Relaxed structures from a DFT study of the aqueous equilibrium [Sc(C3H2O4)(H2O)4]⁺ + H2O ⇌ [Sc(C3H2O4)(OH)(H2O)4] + H⁺; ligand, in any protonation state: malonate

They can include metastable forms and fragments. Learned potentials proposed many of the starting structures.

A dissolved species (3 C, 9 H, 8 O and 1 Sc atoms, singlet), relaxed in B3LYP-D4 in a continuum of water:
21
pbc="F F F"
Sc -0.138 -0.072 0.88
O -1.432 -0.239 -0.729
C -1.487 0.331 -1.885
O -2.449 0.203 -2.656
C -0.282 1.162 -2.318
C 0.298 2.115 -1.275
O 0.456 1.661 -0.078
O 0.623 3.262 -1.611
H -0.519 1.713 -3.235
H 0.521 0.44 -2.555
O 1.359 -1.273 -0.31
O -0.694 -2.118 1.561
O -1.265 0.664 2.278
O 1.646 -0.024 2.197
H 1.782 -2.062 0.063
H 1.103 -1.51 -1.216
H -1.537 -2.244 2.025
H -0.596 -2.88 0.967
H -1.587 0.301 3.113
H 2.543 -0.008 1.824
H 1.656 0.578 2.958

A dissolved species (3 C, 11 H, 9 O and 1 Sc atoms, singlet), relaxed in B3LYP-D4 in a continuum of water:
24
pbc="F F F"
Sc -0.432 0.115 -0.295
O 3.362 -1.593 0.793
C 2.484 -0.735 0.6
O 1.35 -1.001 0.059
C 2.749 0.715 0.987
C 1.615 1.38 1.761
O 0.419 1.201 1.327
O 1.88 2.079 2.753
H 2.856 1.279 0.044
H 3.688 0.796 1.546
O -2.094 1.262 0.776
O 0.173 1.432 -1.606
O -1.388 -1.51 0.959
O -0.254 -1.573 -1.87
O -2.426 0.043 -1.523
H -2.745 1.729 0.23
H -1.71 1.918 1.381
H -0.009 1.399 -2.555
H -2.338 -1.482 1.154
H -1.18 -2.438 0.767
H -1.012 -2.152 -2.044
H 0.471 -2.152 -1.58
H -3.114 -0.557 -1.194
H -2.345 -0.156 -2.469

A dissolved species (3 C, 13 H, 10 O and 1 Sc atoms, singlet), relaxed in B3LYP-D4 in a continuum of water:
27
pbc="F F F"
Sc -0.61 -0.04 -1.07
O 0.624 -1.268 0.164
C 0.634 -1.465 1.429
O -0.399 -1.722 2.091
C 1.968 -1.323 2.13
C 2.4 0.144 2.344
O 1.883 1.054 1.614
O 3.268 0.353 3.218
H 1.953 -1.83 3.102
H 2.752 -1.785 1.509
O -2.584 -0.209 -2.224
O -0.048 -1.07 -2.636
O -2.144 -1.008 0.243
O -0.924 1.986 -2.023
O -0.67 1.311 0.794
O 1.457 0.941 -1.071
H -1.809 2.217 -2.346
H -1.645 -1.393 1.023
H -1.336 1.092 1.463
H 1.779 0.969 -0.132
H -3.382 0.211 -1.864
H 0.878 -1.328 -2.746
H -2.561 0.024 -3.165
H -0.61 2.763 -1.533
H -2.662 -1.73 -0.144
H 1.581 1.835 -1.424
H 0.208 1.27 1.256

A dissolved species (3 C, 9 H, 8 O and 1 Sc atoms, singlet), relaxed in B3LYP-D4 in a continuum of water:
21
pbc="F F F"
Sc -0.523 -0.359 -0.714
O 2.513 -0.048 2.277
C 1.581 0.279 1.525
O 0.888 -0.568 0.849
C 1.193 1.754 1.414
C 0.955 2.279 0
O 0.197 1.579 -0.776
O 1.459 3.357 -0.345
H 0.235 1.863 1.952
H 1.94 2.375 1.919
O -1.975 0.21 0.853
O -1.837 -0.3 -2.1
O 1.095 -1.029 -2.056
O -0.925 -2.496 -0.245
H -2.521 -0.237 -2.774
H -1.74 0.087 1.787
H -0.652 -2.865 0.611
H 0.899 -1.585 -2.828
H -2.908 -0.043 0.768
H -1.794 -2.881 -0.444
H 1.919 -1.372 -1.673

A dissolved species with 12 outer waters (3 C, 33 H, 20 O and 1 Sc atoms, singlet), relaxed in B3LYP-D4 in a continuum of water:
57
pbc="F F F"
Sc 0.089 -0.082 -0.343
O 2.787 0.431 2.868
C 1.902 0.77 2.055
O 1.158 -0.077 1.455
C 1.652 2.251 1.804
C 1.351 2.687 0.374
O 0.825 1.863 -0.445
O 1.597 3.872 0.055
H 0.752 2.514 2.389
H 2.479 2.85 2.203
O -1.684 0.655 0.696
O -0.862 -0.075 -2.118
O 1.848 -0.919 -1.28
O -0.601 -2.096 0.223
H -0.573 -0.706 -2.795
H -1.812 0.247 1.597
H -0.405 -2.345 1.169
H 1.611 -1.401 -2.114
H -2.494 0.476 0.158
H -1.584 -2.241 0.1
H 2.349 -1.579 -0.721
O -0.056 -2.653 2.788
H 0.927 -2.573 2.902
H -0.299 -3.528 3.125
O 0.296 4.461 -2.315
H 0.773 4.274 -1.47
H -0.209 5.27 -2.143
O -3.432 0.032 -1.323
H -2.543 -0.048 -1.765
H -3.813 0.867 -1.68
O 2.644 -2.294 2.865
H 2.761 -1.307 2.934
H 3.213 -2.686 3.544
O -3.23 -2.442 -0.151
H -3.702 -2.501 0.694
H -3.501 -1.577 -0.536
O -1.409 2.401 -3.167
H -0.794 3.08 -2.808
H -1.13 1.531 -2.783
O 0.876 -2.404 -3.321
H 0.804 -3.166 -2.7
H 1.457 -2.705 -4.036
O 0.759 -4.085 -1.128
H 0.322 -4.945 -1.046
H 0.187 -3.444 -0.641
O -1.756 -0.463 3.131
H -1.171 -1.255 3.088
H -2.607 -0.791 3.459
O 3.005 -2.87 0.148
H 2.312 -3.505 -0.127
H 2.877 -2.729 1.114
O -4.003 2.53 -2.374
H -3.064 2.563 -2.7
H -4.551 2.566 -3.172
O 2.668 5.716 1.8
H 2.287 5.052 1.177
H 2.716 6.535 1.286

A dissolved species with 12 outer waters (3 C, 35 H, 21 O and 1 Sc atoms, singlet), relaxed in B3LYP-D4 in a continuum of water:
60
pbc="F F F"
Sc 0.264 -0.108 -0.63
O 4.191 -1.561 0.191
C 3.262 -0.726 0.112
O 2.256 -0.882 -0.659
C 3.299 0.529 0.965
C 2.06 0.677 1.843
O 0.968 0.166 1.407
O 2.135 1.295 2.919
H 3.302 1.401 0.288
H 4.204 0.569 1.582
O -1.256 0.994 0.521
O 0.715 1.691 -1.444
O -0.54 -2.049 -0.002
O 0.641 -1.048 -2.688
O -1.741 -0.238 -1.818
H -2.054 1.443 0.167
H -0.924 1.55 1.26
H 1.39 1.667 -2.147
H -1.499 -2.042 0.222
H -0.047 -2.639 0.63
H -0.207 -1.104 -3.155
H 1.006 -1.979 -2.66
H -2.456 -0.538 -1.212
H -1.975 0.66 -2.133
O 1.018 -3.57 1.544
H 1.746 -3.794 0.913
H 0.648 -4.422 1.82
O 0.9 3.777 0.214
H 0.843 3.012 -0.429
H 0.445 4.511 -0.224
O -1.623 2.49 -2.452
H -0.694 2.288 -2.134
H -1.543 2.896 -3.326
O -3.346 -0.191 2.636
H -2.429 -0.43 2.913
H -3.334 0.792 2.583
O 1.586 -3.544 -2.642
H 2.103 -3.722 -1.817
H 0.839 -4.161 -2.606
O -0.328 2.796 2.447
H 0.104 3.256 1.683
H 0.397 2.278 2.852
O -3.18 2.646 2.468
H -2.211 2.747 2.574
H -3.316 2.727 1.503
O -0.737 -0.865 3.309
H -0.142 -0.46 2.632
H -0.595 -1.819 3.214
O 3.011 -3.93 -0.33
H 3.549 -3.102 -0.196
H 3.633 -4.671 -0.27
O -3.207 -1.429 0.215
H -3.951 -2.044 0.139
H -3.334 -0.946 1.077
O 2.484 0.849 -3.62
H 1.859 0.114 -3.43
H 2.242 1.159 -4.505
O -3.407 2.476 -0.407
H -2.873 2.636 -1.221
H -4.152 1.925 -0.691
